low-density amorphous InGaZnO4 (5.24 g/cm³), Ga atom (with a share of the trapped electrons; neighbours O at 1.87, 1.88 and 1.92 Å; nearest metal Ga at 2.57 Å; 1.5 Å from the defect) at an O vacancy (charge 0; the missing O was bonded to 2 Ga and 2 Zn; nearest metals Ga at 1.5 Å, Ga at 1.6 Å, Zn at 2.5 Å, Zn at 3.3 Å and Zn at 3.6 Å) by LAK on r2SCAN geometries (remark: such values missed their lab check; a learned potential made the glass) -> C_Q(⁷¹Ga) 21.4 MHz, quadrupolar asymmetry parameter ηQ 0.73
amorphous 1:2:1 indium-gallium-zinc oxide, Ga atom (bonded to 4 O; 2.55 Å from the defect) at an O vacancy holding two H (charge +2; as one H on metal and a hydroxyl; the missing O was bonded to 1 In, 2 Ga and 1 Zn; nearest metals Ga at 1.7 Å, Ga at 2.2 Å, In at 2.4 Å, Zn at 2.5 Å and Zn at 3.6 Å) by LAK on r2SCAN geometries (remark: such values missed their lab check; a learned potential made the glass; the sign means little, as η is near 1) -> C_Q(⁷¹Ga) 18.9 MHz
amorphous Ga2O3, Ga atom (bonded to 4 O; 3.76 Å from the defect) at an O vacancy holding one H (charge +1; as H on metal; the missing O was bonded to 3 Ga; nearest metals Ga at 1.7 Å, Ga at 1.8 Å, Ga at 2.4 Å, Ga at 3.0 Å and Ga at 3.1 Å) by DFT (r2SCAN) (remark: such values missed their lab check; a learned potential made the glass; includes a lasting rearrangement of the glass) -> C_Q(⁷¹Ga) 18.5 MHz, quadrupolar asymmetry parameter ηQ 0.37
amorphous 1:3:2 indium-gallium-zinc oxide, Ga atom (neighbours O at 1.81, 1.82 and 1.87 Å; H at 1.65 Å; nearest metal Ga at 2.81 Å; 1.65 Å from the defect) at an O vacancy holding one H (charge +1; as H on metal; the missing O was bonded to 3 Ga; nearest metals Ga at 1.7 Å, Ga at 2.0 Å, Ga at 2.2 Å, Ga at 3.5 Å and Ga at 3.5 Å) by HSE06 on r2SCAN geometries (remark: such values missed their lab check; a learned potential made the glass) -> C_Q(⁷¹Ga) 21.1 MHz, quadrupolar asymmetry parameter ηQ 0.43